First-principles data

SiO2(101) (α-cristobalite, 4.9 single silanols/nm²), loss peak (mostly the umbrella of CH3 bonded to Si) in the infrared difference spectrum (after less before, reacting groups only, field normal to the surface, 20 cm-1 line width) of the step O-SiMe3* + ZrCp(NMe2)3 → O-Zr(C5H5)(NMe2)2* + SiMe3(NMe2) (earlier: SiMe3(NMe2) binds at O-H and loses NMe2 as HNMe2), in-plane cell area of 1.6 nm² | r2SCAN+rVV10 (remark: such values missed their lab check in r2SCAN+rVV10; the product may have lower forms) | harm. freq.: 1274 cm-1